DFT results

According to DFT-PBE, ordered Zn0.25Cd0.75Se (space group P-43m) has an energy of mixing from ZnSe and CdSe in the F-43m structure of 8.201 meV/atom.